At the r2SCAN meta-GGA level, Cd2SiS4 [I-42m, #121] (+3% uniaxial strain along [100], other dimensions held) shows an energy relative to the unstrained structure of 3.654 meV/atom and a uniaxial stress σ (positive in tension) of 1.567 GPa.
According to DFT (PBEsol), silicon dioxide (SiO2) [P6322, #182] (+2.4% uniaxial strain along [0001]) has an energy relative to the unstrained structure of 6.087 meV/atom and a uniaxial stress σ (positive in tension) of 5.188 GPa.
According to DFT (PBEsol), MgHg6Te7 [R3m, #160] (-0.8% uniaxial strain along [0001]) has an energy relative to the unstrained structure of 0.327 meV/atom and a uniaxial stress σ (positive in tension) of -0.389 GPa.
According to PET-OMAD-S (machine-learned potential), InGaTe [P3m1] (+2% uniaxial strain along [0001]) has an energy relative to the unstrained structure of 0.850 meV/atom and a uniaxial stress σ (positive in tension) of 0.495 GPa.
At the DFT-LDA level, LaBiAl2O6 [Imm2, #44] (+1.5% uniaxial strain along [100]) shows an energy relative to the unstrained structure of 2.392 meV/atom and a uniaxial stress σ (positive in tension) of 4.793 GPa.
At the PET-OMAD-S (machine-learned potential) level, Be2C3 [Pnnm, #58] (+2.4% uniaxial strain along [010]) shows an energy relative to the unstrained structure of 3.284 meV/atom and a uniaxial stress σ (positive in tension) of 5.443 GPa.
At the r2SCAN+D4 level, orthorhombic perovskite lanthanum gallate (+3% shear strain between [001] and [010]) shows an energy relative to the unstrained structure of 3.503 meV/atom and a shear stress of 3.186 GPa.
At the BEEF-vdW level, Ba3In2O6 [I4/mmm, #139] (-1% biaxial strain in the (110) plane) shows an energy relative to the unstrained structure of 2.258 meV/atom and a mean in-plane stress (negative in compression) of -1.830 GPa.